AlBN2 in Pmc21, (010) surface, 15.0 Å film by TPSS => conduction band minimum below the vacuum level 3.04 eV
Ga5AlAs6 in #146, neutral As vacancy (site 4 of 4), 48-atom cell, from the pure elements by PBEsol (remark: doubtful: it includes the strain energy of another functional's geometry) => defect formation energy 3.32 eV
RuCuAl4 in #97, (100) slab, 12.0 Å film by PET-OMAD-S (machine-learned potential) => surface formation energy 1.82 J/m^2
cobalt metal, thin (110)-oriented layer, about 8 Å thick, with Ir for the outermost Co by r2SCAN => N(E) within ~0.2 eV of EF 1.055 states/eV per atom, spin polarisation near the Fermi level -42.55 %, maximum local spin moment 2.006 μB
ScH2Cl in #191 by LDA => cell volume per atom 12.6 A^3/atom
zinc-blende AlP in F-43m, Ga substituting for Al, 1 in 16 by PBE => theoretical widest DOS gap near the Fermi level EF 1.634 eV, theoretical HOMO-LUMO gap 1.634 eV; vs observed: undoped AlP (F-43m): band gap 2.43 eV
galena (lead monosulfide), (001) slab, 8.8 Å film by PBEsol => conduction band minimum below the vacuum level 3.56 eV; vs observed: PbS (Fm-3m): electron affinity 4.6 eV (300 K)
In2Ga4ScAlO12 in P1 by HSE06 (remark: doubtful: it includes the strain energy of another functional's geometry) => energy of mixing ΔE_mix (reference states: InGa2AlO6 and InGa2ScO6, both in space group Cm) 1.790 meV/atom
Sb6SSe4Te4, atomically thin sheet by PBEsol+D3(BJ) => theoretical widest DOS gap near the Fermi level EF 0.677 eV, theoretical HOMO-LUMO gap 0.677 eV
Zr2NbMoN4 in #25, neutral Nb vacancy, 32-atom cell, from the pure elements by LDA => defect formation energy 1.38 eV
TaWGe4 in Cmmm, (100) surface, 4.7 Å film by PBEsol => work function Φ 4.53 eV
FeTeS in #31 by optB86b-vdW => harmonic average of the effective mass of holes over crystal directions 0.632 mₑ
MoWS2Se2 in #156, neutral Mo vacancy (next to 3 S and 3 Se), 36-atom cell by PBE+D3(BJ) (remark: doubtful) => net spin magnetic moment per cell 0.235 μB, maximum local spin moment 0.083 μB
2H-lanthanum(II) bromide in #194, Sr on the La site, 1 in 8 by PBEsol (remark: doubtful) => N(E) within ~0.4 eV of EF 0.826 states/eV per atom
CdZnTe2 in P3m1, (11-20) surface, 4.4 Å film by PBE0@PBE => theoretical smallest valence-to-conduction band gap at the same k-point 3.899 eV
Al2Cu, thin (100)-oriented layer, about 13 Å thick, with Ru for the outermost Cu by LDA (remark: doubtful) => N(E) within ~0.2 eV of EF 0.624 states/eV per atom